Simulation summary

Formula & Symmetry & Case & Method & Remark & Result \\
\hline
Ti3PtS8 & P-3m1 & on the lattice of Hf3PtS8 & HSE06+D3(BJ) & - & calculated minimum direct band gap 1.135 eV \\
Ru5Pt2Si2Ge2 & P3m1 & - & MS0 & - & D(E) averaged from about 0.4 eV below to about 0.4 eV above EF 0.667 states/eV per atom \\
WPt6Zn & P4/mmm & - & r2SCAN & - & V/N 15.1 Å^3/atom \\
Rb2AuCuTe2 & C2/m & - & PBEsol & without LO-TO splitting & highest-frequency Γ mode without LO–TO splitting 274 cm^-1 \\